First-principles data

According to r²SCAN on PBEsol geometries, N atoms dispersed at random in the lattice interstices of tantalum metal (Im3̄m) (concentration of 3.0 per 100 host sites) has an electronic density of states at the Fermi energy, N(EF) of 1.1 states/(eV atom). According to rev-vdW-DF2//r²SCAN+rVV10, the reaction H2 → H* + H* on clean Cu(100) surface (in-plane cell area 1.01 nm²) (remark: r2SCAN+rVV10 missed its lab check on barriers) has an Ea from the adsorbed state of 0.39 eV and a TS energy relative to separated reactants of 0.44 eV. According to HISS, O_i in a-InGaZnO₄ (at a site where it rests at charge 0 as a peroxide ion, with O bonded to In at 2.15 Å, Ga at 2.20 Å, In at 2.30 Å, and O bonded to Ga at 1.95 Å, Zn at 2.13 Å) (remark: a learned potential made the glass; not checked against measurements, and a related check on crystals missed; a single hole may be bound too weakly; one site in one model; includes a lasting rearrangement of the glass) has a (0/-) thermodynamic transition level below the conduction band edge of -0.08 eV, a (-/2-) thermodynamic transition level below the conduction band edge of 1.96 eV, a (0/-) thermodynamic transition level above the valence band edge of 3.37 eV and a (-/2-) thermodynamic transition level above the valence band edge of 1.33 eV. At the RPBE on rescaled rev-vdW-DF2 geometries level, one phosphorus atom incorporated in MnP-type RhSi at the silicon lattice site 4.2 Å below the (011) surface terminated by silicon (c > a > b cell setting) (remark: the same calculation in rev-vdW-DF2 missed its lab check on pure metals) shows an E_form(P_Si) with respect to PH₃(g) − 3/2 H₂(g) and solid Si of 0.33 eV. According to r²SCAN, an O atom (bonded to 2 In and 2 Ga; 2.71 Å from the defect) at an O vacancy (charge 0; the missing O was bonded to 1 In and 2 Ga; nearest metals Ga at 1.2 Å, In at 1.9 Å, Ga at 2.1 Å, Ga at 3.3 Å and Zn at 3.4 Å) in a-In–Ga–Zn–O with cation ratio In:Ga:Zn = 2:1:2 (remark: not checked against measurements; a learned potential made the glass; it may ionize in a larger cell; with the core hole its sign may differ) has an O 1s binding energy shift in the initial-state approximation, relative to the O mean in the pristine film of 0.34 eV and a change in the atom's initial-state O 1s binding energy on introducing the defect of 0.23 eV. At the PBEsol level, antipolar orthorhombic (Pbca) Hf0.5Zr0.5O2 with Sc on 6.25% of the cation sites and F on 3.12% of the anion sites (stress-free, one quasi-random Hf15Zr15Sc2O62F2 cell) (remark: not checked against measurements) shows a total energy difference with respect to the polar Pca2_1 polymorph of -12.7 meV per formula unit. According to rev-vdW-DF2, nickel cluster (n = 2) on a bare InP(110) substrate (most stable structure found, including reactions with the surface) (remark: the same calculation in r2SCAN+rVV10 missed its lab check; an atom lies within the surface; it reacts with the surface, and a lower structure may well be missing; the program warned about an electronic state) has an average binding energy per atom of the supported cluster, free-atom reference (positive = bound) of 4.60 eV. At the r²SCAN+rVV10 level, one Mo atom on free-standing monolayer h-BN with a divacancy (at the transition state for passing through) shows a perpendicular distance from the mid-plane of the sheet of 0.11 Å, a Bader charge on the Mo atom of 1.15 e, a Hirshfeld spin moment of Mo of 2.77 μB, a total spin moment M_tot of 4 μB, a minimum Mo–N separation of 1.96 Å and a minimum Mo–B separation of 2.08 Å. At the HSE06 on r²SCAN+rVV10 geometries level, non-polar orthorhombic (Pbcn) Hf0.5Zr0.5O2 with Ga on 3.12% of the cation sites and F on 1.56% of the anion sites (stress-free, one quasi-random Zr16Hf15GaO63F cell) (remark: not checked against measurements) shows a total energy difference with respect to the polar Pca2_1 polymorph of 13.5 meV per formula unit. According to a collision-limit estimate on r²SCAN-D4//PBE0-D3(BJ) with Lindemann falloff, the gas-phase reaction Ti(N(CH3)2)2Cl2 → Ti(N(CH3)2)2Cl + Cl (remark: not checked against measurements) has a log10(k_max / s⁻¹) at 300 °C in 100 Pa N₂, with k_max an upper bound on the rate constant of -24.9. According to HSE06-D3(BJ)//r²SCAN+rVV10, the reaction Br* + H* → HBr(g) (recombinative desorption) at an adatom and the nearest rest atom (Si-Br and Ge-H) on otherwise clean Si(111)-2×2 with adatoms (1.54 nm² cell) (remark: r2SCAN+rVV10 missed its lab check on barriers; the saddle may be that of another motion) has a reaction barrier of 1.95 eV, an Ea,rev (from adsorbed products) of 0.02 eV and an overall energy barrier including desorption (largest rise from any state to a later one) of 2.39 eV. According to r²SCAN, MoSi2-type Ti₂Pd (I4/mmm) (geometry optimized at the r²SCAN level) has a ρλ along the a axis at constant λ of 10.1 ×10⁻¹⁶ Ω m², a resistivity–mean free path product for transport along c, constant-λ approximation of 14.1 ×10⁻¹⁶ Ω m² and a resistivity × mean free path (constant MFP, based on direction-averaged conductivity) of 11.2 ×10⁻¹⁶ Ω m².